Computed values

Co2 Y1 Zn1 (#160) by GGA-PBEsol (remark: without LO-TO splitting) => maximum zone-center phonon frequency (no LO-TO splitting) 248 cm⁻¹
S3 Se1 Te1 Zn5 (#44) by PET-MAD-S 1.6 (machine-learned potential) (remark: without LO-TO splitting) => maximum zone-center phonon frequency (no LO-TO splitting) 313 cm⁻¹